Calculated properties

Hf3CoNi2Si3 in P3m1, No. 156
functional: r²SCAN
mean atomic volume: 16.2 Å3/atom